DFT results

Formula  Symmetry  System  Method  Result
Hf5Co2Sb  Fmmm, orthorhombic  zirconium-for-hafnium substitution (Zr_Hf) (3-fold site), 1 in 20  HSE  mean density of states in a window of roughly ±0.4 eV centred on EF 0.675 states/eV per atom
Ba2GaSnAs  P2_1/m, monoclinic  (010) facet, 4.6 Å film  HSE  EA 2.24 eV
V3W3Mo  P-1, triclinic  (001) facet, 12.1 Å film  r²SCAN  surface energy σ 3.74 J/m^2
TiTa2NiAl8  Fmmm, orthorhombic  -  SevenNet-0 (machine-learned potential)  ΔEf -0.37 eV atom⁻¹